At the r²SCAN+SOC level, the Ca2RhZn3(10-10) surface (space group P63/mmc, hexagonal) (13.8 Å thick layer) shows a work function of 2.6 eV.
At the HSE12+SOC level, a (010) slab of Mg3Ga2Al (thickness ≈ 7 Å, indexed as {001} in the underlying tetragonal cell, In substituted for the outermost Mg) shows a work function of 4.2 eV.